DFT results

According to TASK, interstitial H near the interface of amorphous Al2O3 on amorphous SiO2 (1.5 Å into the amorphous SiO2 from interface 2, bonded to 1 O at charge +1, bonded to 1 Al at charge -1) (remark: one site in one model; the same calculation in HSE06 missed its lab check) has a thermodynamic transition level ε(+1/-1) relative to the valence band maximum of amorphous Al₂O₃ of 3.14 eV.